Simulation summary

formula & system & theory & remark & C_Q(¹⁷O) [MHz] \\
\hline
InGaZnO$_{4}$ (amorphous, low density, 4.75 g/cm³) & O atom (bonded to 1 In and 2 Zn; 2.59 Å from the defect) at interstitial H (charge +1; as a hydroxyl; nearest metals Zn at 2.4 Å, In at 2.5 Å, Zn at 2.6 Å, Ga at 3.3 Å and Ga at 3.7 Å) & HSE06 on r2SCAN geometries & such values missed their lab check; a learned potential made the glass & 4.94 \\